DFT results

gas-phase dissociative ionization e⁻ + CuCp(SMe2) → Cu(SMe2) + Cp⁺ + 2 e⁻
functional: r²SCAN-D4//ωB97X-D3(BJ)
remark: not checked against measurements
thermochemical threshold energy at 0 K: 11.59 eV

non-crystalline In–Ga–Zn oxide with [In]:[Ga]:[Zn] = 4:1:1, In atom (bonded to 5 O; 3.32 Å from the defect) at interstitial H (charge +1; as a hydroxyl; nearest metals In at 2.7 Å, Ga at 2.7 Å, In at 2.7 Å, In at 2.8 Å and In at 2.9 Å)
functional: r2SCAN meta-GGA
remark: not checked against measurements; a learned potential made the glass; without the cell's charged background, about 0.2 eV higher per unit of positive charge; with the core hole its sign may differ
initial-state In 1s binding-energy shift (relative to its element's mean in the defect-free film): 0.04 eV
initial-state In 1s binding-energy shift (relative to the same atom without the defect): 0.14 eV

melt-quenched amorphous InGaZnO4 (quench rate 270 K/ps), O atom (bonded to 1 Ga and 3 Zn; 3.03 Å from the defect) at an O vacancy holding two H (charge +2; as one H on metal and a hydroxyl; the missing O was bonded to 1 In, 1 Ga and 2 Zn; nearest metals Ga at 1.8 Å, In at 2.1 Å, Zn at 2.4 Å, Zn at 2.5 Å and In at 3.5 Å)
functional: r2SCAN meta-GGA
remark: not checked against measurements; a learned potential made the glass; without the cell's charged background, about 0.2 eV higher per unit of positive charge; with the core hole its sign may differ
initial-state O 1s binding-energy shift (relative to its element's mean in the defect-free film): 0.40 eV
initial-state O 1s binding-energy shift (relative to the same atom without the defect): 0.16 eV

reaction Ru(CH3NC(CH3)NCH2)(Me-amd)(CO)2* → Ru(Me-amd)(CO)2* + CH3NC(CH3)NCH2* on Ru(10-15), Me-amd: N,N'-dimethylacetamidinate
functional: harmonic transition-state theory on optB88-vdW//rev-vdW-DF2
remark: the same calculation in rev-vdW-DF2 missed its lab check on barriers; further bonds break past the saddle
log10 of the forward rate constant in s⁻¹ (200 °C): 8.5
log10 of the forward rate constant in s⁻¹ (300 °C): 9.1
log10 of the forward rate constant in s⁻¹ (400 °C): 9.6
log10 of the backward rate constant in s⁻¹ (300 °C, per site at unit coverages): -5.2

gaseous [Ti(OiPr)4]2
functional: PBE0-D3(BJ)
shortest Ti-O distance (centre to ligand): 1.802 Å
longest Ti-O distance (centre to ligand): 2.181 Å
intrinsic atomic orbital charge on the central Ti: 1.51 e
Bader charge on the central Ti: 2.35 e
distance between the two central atoms: 3.297 Å

gas-phase dissociative ionization e⁻ + GaCl(NMe3) → Ga(NMe3) + Cl⁺ + 2 e⁻
functional: ωB97M-V//ωB97X-D3(BJ)
remark: not checked against measurements
thermochemical threshold energy at 0 K: 17.86 eV

wurtzite Al0.67Sc0.33N with Be on 18.8% of the cation sites and compensating vacancies on 6.25% of the N sites, fully relaxed Al23Sc16Be9N45 supercell, one special quasi-random structure
functional: r2SCAN meta-GGA
static permittivity perpendicular to c (at fixed strain): 9.78
static permittivity along c (at fixed strain): 15.75

2×1 reconstruction of the clean Si(001) surface, reaction SiH3Cl(g) → SiH2Cl* + H* (dissociative adsorption; SiH2Cl goes to the Ge atom and H to the Si atom) at neighbouring atoms of two dimers in one row (bare Si and bare Ge), 2.36 nm² surface cell
functional: RPBE//r²SCAN+rVV10
remark: not checked against measurements; a state with two lone dangling bonds may have a lower, spin-polarized form
reaction energy (from the separated reactants to the product): -0.95 eV

hydroxylated m-ZrO2(-111) with 4.5 bridging OH/nm², reaction O-H* + HfCl4 → O-HfCl3* + HCl at a full inhibitor layer of aniline (bound by aniline + OH* → C6H6N* + H2O; 2.3 per nm²), 1.33 nm² supercell
functional: r²SCAN+rVV10
remark: an unconfirmed saddle
reacting H-Cl distance at the transition state: 1.31 Å
reacting Hf-O distance at the transition state: 2.08 Å
reacting O-H distance at the transition state: 1.93 Å
reacting Hf-Cl distance at the transition state: 4.12 Å

MoN (space group Pnma), vacancy-mediated migration of Ti, on the Mo site, paired with a V_Mo, axes b < c < a
functional: RPBE on r²SCAN geometries
remark: not checked against measurements; the perfect host can distort, which makes this less sure; activation energies built on it missed their lab check
migration barrier (within the (100) plane): 2.74 eV
upper bound on the migration barrier (in all three dimensions): 3.04 eV
top of the highest hop in which the guest moves (above the lowest guest-vacancy pair): 2.40 eV

a-SiO2 (4.1 OH/nm²), reaction O-H* + Ru(EtCp)(NC4H4) → O-Ru(EtCp)* + pyrrole (Ru(EtCp)(NC4H4) = (ethylcyclopentadienyl)(pyrrolyl)ruthenium) at a full inhibitor layer of bis(dimethylamino)dimethylsilane (bound by SiMe2(NMe2)2 + H* → SiC4H12N* + C2H7N; 2.1 per nm²), 1.45 nm² slab cell, gas phase at 10 Pa
functional: transition-state theory on ωB97M-V//r²SCAN+rVV10
remark: not checked against measurements; no saddle was found; one patch of a glass that a learned potential made; the products lie above the transition state; the slab has a lower form; with estimated vibrations
log10 of the net rate per site in s⁻¹, ignoring competing reactions (150 °C): -11.6
log10 of the net rate per site in s⁻¹, ignoring competing reactions (250 °C): -8.7
log10 of the net rate per site in s⁻¹, ignoring competing reactions (350 °C): -6.7

stack of α-In2Se3-type Ga2Se3 (fourfold side down), α-In2Se3-type Ga2Se3 (fourfold side down) and α-In2Se3-type Ga2Se3 (fourfold side up) (bottom to top) in AbBcA BaAcB AcBbA stacking, atomic planes listed from the bottom, A/B/C for anions and a/b/c for cations
functional: DFT-LDA
remark: not checked against measurements; rough, as the gap is nearly or fully closed
valence band maximum relative to the vacuum above: -4.906 eV
conduction band minimum relative to the vacuum above: -4.842 eV

A-La2O3, Zn-on-La substitution, total magnetization (μB): 0 for q = -1, 1 for q = -2
functional: HISS
remark: one charge is never the lowest (negative U); one vibration describes it poorly; such values missed their lab check
Huang Rhys factor (charge -1, from the geometry of charge -2): 54
effective phonon energy (charge -1, along the -1/-2 configuration coordinate): 29 meV
effective phonon energy (charge -2, along the -1/-2 configuration coordinate): 19 meV

the reaction ScCl3* + AlH2* → AlH2Cl* + ScCl2* on Al/Sc-terminated Al3Sc(111)
functional: r²SCAN+rVV10//rev-vdW-DF2
remark: the same calculation in rev-vdW-DF2 missed its lab check; the saddle is only one stage's, and another may be higher; DFT didn't follow the whole path; the top lies below the separated reactants or products
activation barrier from the separately adsorbed reactants: 0.65 eV

GaAs (F-43m) with Mg on 3.12% of the Ga sites (6.9×10²⁰ cm⁻³), periodic array of neutral dopants, at the undoped r2SCAN lattice, no spin-orbit coupling
functional: HSE06 on r²SCAN geometries
remark: not checked against measurements
Fermi level below the valence band edge (undoped host with as many holes in jellium): 0.232 eV

gas-phase reaction WF → W + F
functional: a collision-limit estimate on PBE0-D3(BJ)
remark: not checked against measurements; a ground state's spin is unsure
log10 of an upper bound on the high-pressure rate constant in s⁻¹ (200 °C): -40.8
log10 of an upper bound on the high-pressure rate constant in s⁻¹ (300 °C): -31.1
log10 of an upper bound on the high-pressure rate constant in s⁻¹ (400 °C): -24.3

fluorinated monoclinic HfO2(-111), with 18.3 F per nm², etch step *HfF5 + *O + HF(g) + H2O(g) → *HfF5-F + *O-H + H2O(g) (HF splitting its H-F bond over HfF5 and O, with H2O as the proton's relay), 1.31 nm² cell
functional: r²SCAN+rVV10
remark: not checked against measurements; the surface is metastable, as it has a lower form
co-adsorption energy of both molecules before reaction (negative if bound): -1.86 eV

AlLaO3 (space group Imma)
functional: r²SCAN+rVV10 with PBEsol's Born charges and ε∞
remark: its symmetry isn't settled
static permittivity (at 0 K): 26.2

In–As bond oxidation in InCl2(H2O)-AsH2 (InAs cluster model) by aqueous Br2, concerted oxidation with 3 additional explicit waters, etchant concentration 1 mol L⁻¹
functional: B3LYP-D4/C-PCM
remark: this method missed its lab check; rough, as its top isn't a saddle; the metal has fewer neighbors than in many solids, so may react far more easily than its film; the metal may hold too few waters; ωB97M-V's barriers on metals are below measured ones
Gibbs energy rise at 25 °C (between the two points that set ωB97M-V's barrier): 10.6 kJ/mol

a-TiO2 (4.1 OH/nm²), reaction O-H* + hexyne → O-(hexyne·H)* (hexyne = 3-hexyne), 1.46 nm² supercell
functional: r²SCAN+rVV10
remark: this method missed its lab check on barriers; one patch of a glass that a learned potential made; the saddle may be that of another motion
activation barrier (from the adsorbed state): 1.06 eV
transition-state energy (relative to the separated reactants): 0.12 eV

beta-Si3N4, Mg-on-Si substitution adjacent to a Ti-on-Si substitution, charge -2, C1 symmetry, local vibrational mode: the highest of 4, mostly of atoms other than the defect's Mg
functional: PBEsol at r²SCAN's lattice
harmonic wavenumber: 1188 cm-1

I_ad on free-standing ML 2H-WS2
functional: HSE06 hybrid DFT
remark: not checked against measurements
binding energy of the free neutral atom to the sheet (positive if bound): 0.23 eV

Si, S on a lattice site adjacent to H in an interstitial position, charge +1, C3v symmetry, local vibrational mode: the 2nd highest of 2, a bend or wag of H across its bond to Si, 2-fold degenerate
functional: RPBE at r²SCAN's lattice
harmonic wavenumber (64-site cell, one k-point): 754 cm-1

a free-standing (010) film of 6 cation layers cut from polar orthorhombic (Pca21) Hf0.5Zr0.5O2, polar axis c, Hf and Zr in alternate planes, bare
functional: r²SCAN+rVV10
remark: not checked against measurements
mean bond length of O bound to 2 cations (at the surface): 1.98 Å
mean Bader charge of O bound to 2 cations (at the surface): -1.23 e
mean bond length of O bound to 4 cations (at the surface): 2.22 Å
mean Bader charge of O bound to 4 cations (at the surface): -1.37 e